Simulation summary

We ran PBE on monoclinic SnPtTe<sub>4</sub>(100) surface in C2/m (5.5 Å thick film) (remark: doubtful: it includes the strain energy of another functional's geometry) and found that its surface energy per unit area is 0.0 J m⁻².
When a neutral Se vacancy (V<sub>Se</sub>) in stannite Cu<sub>2</sub>HgSnSe<sub>4</sub> (supercell size: 32 atoms) is calculated with LAK, the calculated energy of the lowest unoccupied state relative to the highest occupied state is 0.000 eV.
When Ta (bcc, Im-3m) is measured, the mean surface energy is 2.8 J/m². When the (110) surface of Ta in Im-3m (9.3 Å film) is calculated with PBE, the surface energy per unit area is 2.3 J m⁻².
We ran PBEsol on a neutral B vacancy (V<sub>B</sub>) in tetragonal B<sub>2</sub>PAs in P-4m2 (relative to the pure elements, supercell of 32 atoms) and found that its defect formation enthalpy ΔH<sub>f</sub> is 3.0 eV.
When orthorhombic MgScGe<sub>2</sub>(010) surface in Amm2 (6.1 Å thick film) is calculated with PET-OMat-S (machine-learned potential), the surface energy per unit area is 1.0 J m⁻².
We ran r2SCAN on a neutral Sn vacancy (V<sub>Sn</sub>) (6-fold site) in γ-Sn<sub>3</sub>N<sub>4</sub> (supercell size: 28 atoms) and found that its net spin magnetization integrated over the cell is 4 μ_B.
When a free-standing 2D crystal of In<sub>3</sub>Ga<sub>3</sub>S<sub>3</sub>Te<sub>2</sub>Se is calculated with PBEsol, the mean 2D Young's modulus is 59.91 N/m.
When monoclinic Sn<sub>6</sub>SiGe<sub>3</sub> in Pm is calculated with PET-OMat-S (machine-learned potential), the bulk elastic modulus is 42 GPa.
We ran PBEsol on trigonal TiNbC in P3m1 and found that its a-axis length is 3.057 angstrom and its c lattice constant is 4.896 angstrom.
In the lab, HfN (Fm-3m) shows a formation enthalpy of -88.24 kcal/mol (cubic). When rock-salt HfN is calculated with PBE (remark: doubtful: it includes the strain energy of another functional's geometry), the ΔE<sub>f</sub> is -1.7 eV atom⁻¹.
We ran PBE+D3(BJ) on a sheet of BiSbSe3 and found that its valence band maximum below the vacuum level is 5.5 eV.
We ran PBEsol on Bi incorporated on the Ge sublattice (Bi<sub>Ge</sub>) in hexagonal GeHfO<sub>4</sub> in P6<sub>3</sub>mc (1/6 substitution) (remark: doubtful: it includes the strain energy of another functional's geometry) and found that its substitutional energy is 3.6 eV.
When a slab model of the (10-10) surface of ZnTe (thickness ~7 Å, Se replacing the outermost Te atoms) is calculated with PBEsol, the E<sub>vac</sub> − E<sub>CBM</sub> is 3.9 eV.
When a neutral Y vacancy (V<sub>Y</sub>) in orthorhombic Y<sub>2</sub>InN<sub>3</sub> in Immm (supercell size: 30 atoms) is calculated with WC (remark: doubtful), the net spin magnetization integrated over the cell is 2.909 μ_B.
When tetragonal Heusler FeRh<sub>2</sub>Sb is calculated with revPBE, the D(E) averaged from about 0.2 eV below to about 0.2 eV above E<sub>F</sub> is 0.670 states/eV per atom, the Fermi velocity averaged over the Fermi surface is 3.422 10⁵ m/s, the spin polarisation near the Fermi level is -45.98 % and the largest on-site spin moment is 2.872 μ_B.
We ran PBEsol on rock-salt BaO and found that its cell volume per atom is 21 A^3/atom.
When trigonal Mo<sub>4</sub>W<sub>2</sub>C<sub>3</sub>Si<sub>3</sub> in P321 is calculated with PBE (remark: doubtful: it includes the strain energy of another functional's geometry), the ΔE<sub>f</sub> is -0.1 eV atom⁻¹.
We ran PBEsol on tetragonal Hg<sub>2</sub>SeS in P-4m2 and found that its density ρ is 7.809 g/cm³, its mean nearest-neighbor separation is 2.584 angstrom, its mean nearest-neighbour (NN) distance of sulfur for a coordination number of 4 is 2.563 angstrom and its mean nearest-neighbour (NN) distance of selenium for a coordination number of 4 is 2.650 angstrom.
We ran RPBE on tetragonal Ag<sub>2</sub>AlF<sub>5</sub> in P4/mmm (remark: doubtful) and found that its hole effective mass m<sub>h</sub>* harmonically averaged over directions is 2.671 m_0.
When monoclinic Hf<sub>4</sub>ZnSn(010) surface in C2/m (5.4 Å thick film) is calculated with PBE (remark: doubtful: it includes the strain energy of another functional's geometry), the surface energy per unit area is 1.8 J m⁻².
We ran rev-vdW-DF2 on a neutral W vacancy (V<sub>W</sub>) in 2H-WSe<sub>2</sub> (supercell size: 24 atoms) and found that its mean outward NN displacement Δr around the defect is -0.027 angstrom and its maximum host-atom displacement is 0.057 angstrom.
We ran PBEsol on orthorhombic BaSrZn<sub>2</sub>O<sub>2</sub>S<sub>2</sub>(010) surface in Amm2 (9.6 Å thick film) and found that its E<sub>vac</sub> − E<sub>CBM</sub> is 2.7 eV.
When monoclinic Pt<sub>3</sub>LiPd in P2/m is calculated with PET-OMat-S (machine-learned potential), the ΔE<sub>f</sub> is -0.3 eV atom⁻¹.
When trigonal Al<sub>3</sub>PAs<sub>2</sub> in P3m1 is calculated with PBEsol0, the calculated largest eigenvalue gap in the neighborhood of the Fermi level is 2.705 eV and the calculated energy of the lowest unoccupied state relative to the highest occupied state is 2.705 eV.
We ran HSE06@PBE on a (001) film of CaMoO4 (about 8 Å thick) and found that its calculated VBM–CBM gap is 5.2 eV.
We ran PET-OMAD-S (machine-learned potential) on rhombohedral NaAlSSe(11-20) surface in R3m (16.2 Å thick film) and found that its surface energy per unit area is 0.5 J m⁻².
We ran GW (G0W0@PBE) on monoclinic In<sub>2</sub>Ga<sub>4</sub>P<sub>3</sub>As<sub>3</sub> in Cm and found that its calculated VBM–CBM gap is 1.2 eV.
We ran PBEsol on orthorhombic CoNiB<sub>2</sub>(010) surface in Amm2 (5.7 Å thick film) and found that its surface energy per unit area is 3.2 J m⁻².
We ran PBE on the (100) surface of Mg5Se2Te3 in C2/m (9.2 Å film) and found that its valence band maximum below the vacuum level is 5.2 eV.
We ran PBEsol on Sc incorporated on the Hf sublattice (Sc<sub>Hf</sub>) in trigonal HfNbS<sub>4</sub> in P-3m1 (1/4 substitution) and found that its D(E) averaged from about 0.4 eV below to about 0.4 eV above E<sub>F</sub> is 0.399 states/eV per atom.
When tetragonal Si<sub>2</sub>SnGe(110) surface in P4/mmm (10.9 Å thick film) is calculated with r2SCAN (remark: doubtful: it includes the strain energy of another functional's geometry), the surface energy per unit area is 0.4 J m⁻².
When defect stannite ZnGa<sub>2</sub>S<sub>4</sub>(101) surface (18.6 Å thick film) is calculated with HSE06+D4, the E<sub>vac</sub> − E<sub>CBM</sub> is 4.0 eV.